DFT-r2SCAN predicts that BaAg2SiTe3Se (space group Cm) has a min. optical phonon freq. at Γ (imag. as negative) of 12.71 cm^-1.
DFT-r2SCAN predicts that VNbCaO6 (space group Cm, monoclinic) (remark: doubtful) has an effective mass of electrons of 2.53 m_e.